First-principles data

Calculations on LuNi4Au in F-43m with WC yield a computed band gap of 0.0 eV.

Calculations on Zr$_{2}$SnS$_{5}$Se in P3m1, no. 156 with rVV10 yield a c$_{13}$ of 12.96 GPa, a c$_{33}$ of 39.69 GPa, a c$_{44}$ of 9.78 GPa and a Poisson's ratio (Hill) of 0.250.

Calculations on CdPbAs$_{2}$ in I-42d, no. 122 with DFT-LDA yield a volume of 29 Å³ per atom.

Calculations on KSc$_{2}$NbO$_{6}$ in C2/m, no. 12 (same cell size and shape as KY$_{2}$NbO$_{6}$) with HSE yield a computed E$_{g}$^dir of 4.715 eV.

Calculations on Ge$_{3}$SSe$_{2}$ in C2/c, no. 15 with r²SCAN yield a computed band gap of 0.0 eV.

With r2SCAN+D3(BJ), we obtain for Cd$_{4}$Hg$_{2}$Se$_{2}$TeS$_{3}$ in C2, no. 5 a harmonic average of the effective mass of holes over crystal directions of 0.199 m₀ and a ΔH$_{mix}$ relative to Cd$_{2}$HgSeTe$_{2}$ (Imm2) and Cd$_{2}$HgSeS$_{2}$ (Imm2) of 17.84 meV per atom.

Calculations on Ba$_{4}$Si$_{2}$SeS$_{7}$ in P1, no. 1 with r²SCAN yield a m$_{e}$* of 0.86 m₀.

Calculations on Hg$_{3}$Ga$_{3}$S$_{3}$Te$_{2}$Se in P31m, no. 157 with rVV10 yield a volume of 26 Å³ per atom.